Q: What does r²SCAN+rVV10 give for Im-3m Ta(111) on Fm-3m Cs2SnCl6(111), fit 3 (remark: this method failed a lab check: work of separation)?
A: The W_sep is 1.64 J/m^2.